Computed values

PBEsol on r²SCAN geometries gives an extra Ti atom in amorphous Ta4N5 (relaxed from the largest voids, mean over sites) (remark: the same calculation in r2SCAN missed its lab check; a learned potential made the glass; some hops end in hardly any well; single hops understate the barrier to diffusion) a lowest single-hop migration barrier of 1.48 eV and an E_sol at the saddle point of the easiest hop, referenced to bulk Ti of -0.58 eV.
scalar-relativistic r²SCAN gives an isolated neutral Os–Au atom pair (lowest electronic state found, relative to the separated-atom limit) (remark: not checked against measurements; lacks spin-orbit coupling, which matters here) a two-body interaction energy at 2 Å separation of 0.466 eV, a two-body interaction energy at 2.2 Å separation of -1.764 eV and a two-body interaction energy at 2.4 Å separation of -2.369 eV.
r²SCAN+rVV10//rev-vdW-DF2 predicts that the elementary step HCHO* → HCO* + H* on CH-covered Ir(111) with 3.9 preadsorbed CH per nm² (periodic surface cell of 1.03 square nanometres) (remark: the same calculation in rev-vdW-DF2 missed its lab check on clean surfaces' barriers; the saddle is mainly another motion than the bond's breaking; the clean surface's value is doubtful) has a ΔE_TS relative to the clean surface (gas-phase reference for both) of 0.15 eV.
HSE06 predicts that the N_{O} defect in alpha-Al2O3 (charge +2, spin 1/2, about C1 symmetry, nucleus: O with 4 Al at 1.85 to 2.01 Å, 2.41 Å from the atom with the most spin) has a p-orbital spin population in the atom's PAW sphere of 0.070 electrons.
r²SCAN+rVV10//rev-vdW-DF2 predicts that CH3N(C)CH2CH2N(CH3)CH3* → CH3N(C)CH2CH2N(CH2)CH3* + H* on Al/Ni-terminated NiAl(110) (remark: not checked against measurements) has an energy change of the surface reaction, each species adsorbed on its own of 0.40 eV.
LAK gives TiPt8 in I4/mmm (r2SCAN structure) a ballistic conductance per unit area across the (001) plane of 1.02 ×10¹⁵ S/m², a ballistic conductance per unit area across the (100) plane of 0.949 ×10¹⁵ S/m², a ballistic conductance per unit area across the (110) plane of 0.939 ×10¹⁵ S/m², a ballistic conductance per unit area across the (101) plane of 1.02 ×10¹⁵ S/m² and a ballistic conductance per unit area across the (111) plane of 1.01 ×10¹⁵ S/m².
r²SCAN predicts that P42/nmc tetragonal Hf0.5Zr0.5O2 containing 3.12% germanium on the metal sites (relaxed lattice parameters and positions (zero stress), one Zr16Hf15GeO64 SQS, no configurational averaging) (remark: the same calculation in r2SCAN+rVV10 missed its lab check) has a relative energy (polar Pca2_1 phase = 0) of 24.9 meV per formula unit.
LAK on r²SCAN geometries predicts that a Ga atom (neighbours O at 1.84, 1.88, 1.90 and 2.08 Å; nearest metal Ga at 2.85 Å; 2.0 Å from the defect) at an O vacancy (charge +1; the missing O was bonded to 1 In and 2 Ga; nearest metals Ga at 1.7 Å, Ga at 2.0 Å, In at 2.3 Å, In at 3.5 Å and In at 3.5 Å) in amorphous oxide of In and Ga in the atomic ratio 1:1 (remark: a learned potential made the glass; this form is never the stable one in HSE06) has an atomic s spin population ρ_s in the PAW sphere of 0.040 electrons, a p-orbital spin population in the atom's PAW sphere of 0.045 electrons and a spin-up minus spin-down d occupation in the atom's PAW sphere of 0.011 electrons.
PBEsol predicts that asymmetric coincidence-site-lattice GB in bcc Mo, Σ = 75, 52.2°, (3 -4 0)/(2 -11 10), with H interstitial (number 107 of 210 candidate sites, most stable first, ranked by a machine-learned force field, solute areal density 0.67 nm⁻²) (remark: not checked against measurements) has a segregation energy, E_seg = E(segregated) − E(most stable site in bulk Mo) of -0.23 eV.
PBEsol + dilute-defect thermodynamics gives the Va_{Al} defect in YAl3 in P6_3/mmc, #194 (remark: the same calculation in r2SCAN missed its lab check on diffusion in compounds) an apparent defect formation energy at 300 °C, stoichiometric composition of 1.60 eV, an effective formation energy at 300 °C with 0.2 at.% excess Al of 2.00 eV and an effective formation energy at 300 °C with 0.2 at.% excess Y of 0.97 eV.
DLPNO-CCSD(T)/CBS//B3LYP-D4 plus ωB97M-V/SMD solvation with no outer waters predicts that the aqueous equilibrium [MoO3(OH)]⁻ + H3PO4 + H2O ⇌ [MoO2(HPO4)(OH)(H2O)2]⁻ (ligand, in any protonation state: phosphate) (remark: not checked against measurements, and ωB97M-V/SMD's mean absolute error on binding constants is 8.1 log units) has a log K at 25 °C of 0.6.
r²SCAN+rVV10 predicts that the reaction O-H* + MoOCl4 → O-MoOCl3* + HCl on hydroxylated m-ZrO2(-111) with 4.5 bridging OH/nm² (1.33 nm² periodic slab model) has a d(Mo–O) of the new bond in the product of 2.04 Å.